Task: estimate the SevenNet-l3i5 (machine-learned potential) result for Mg2SeS (P-4m2).
Answer: average volume per atom 25.0 Å^3/atom

Task: estimate the DFT-PBEsol result for Pd5Ag2Te (I4mm, #107) (-1.2% [001] uniaxial strain).
Answer: average volume per atom 16.0 Å^3/atom